Calculated properties

Formula  Space group  Case  Functional  Result
tungsten telluride (WTe2)  -  freestanding sheet, uniaxial strain of -1.5% parallel to the shortest primitive vector  DFT-PBEsol  ionization potential 4.73 eV
In-Au-Pd-Sn compound InAuPdSn  #156  -  DFT (r2SCAN)  volume 21.3 Å³/atom